Calculated properties

Crystal	Case	Theory	Remark	Binding energy relative to interstitial H 5.8 Å into amorphous InGaZn4O7, bound positive, Fermi level at the amorphous InGaZn4O7 valence band edge [eV]	Eb (positive if bound) vs. interstitial H 5.8 Å into amorphous InGaZn4O7, EF at mid-gap of amorphous InGaZn4O7 [eV]
N_O-H complex near the a-HfO2/a-InGaZn4O7 interface	0.5 angstroms inside the InGaZn4O7 (amorphous) from interface 1	HSE06 hybrid DFT	one site in one model; the defect moves or rebonds away from this site; its depth differs with its charge; the passivant doesn't stay bonded at the defect; includes a wider rearrangement of the stack; not checked against measurements	-0.19	-0.19